First-principles data

Crystal; Case; Functional; In-N distance (bond to the leaving group) [Å]
INT2 of the aqueous Br2 oxidation of the In-N bond in the InCl2(H2O)-NH2 cluster model of InN; "3 further explicit waters, etchant at 1 mol/L, multistep oxidation; at this point: with the bond whole and no new group other than water on the metal after the oxidant has split"; B3LYP-D4/C-PCM; 2.332